Computed values

- calcite lutetium borate, (0001)-plane biaxial strain: +2%: GGA-PBEsol electron band mass 0.44 m_0
- InCu7O4 (space group R-3m), 8 GPa: GGA-PBE mass per unit volume 6.774 g/cm3, mean nearest-neighbour (NN) spacing 1.930 Å, shortest Cu nearest-neighbour distance 1.838 Å, maximum distance from Cu to its first-shell neighbors 1.874 Å, volume change -12.47 %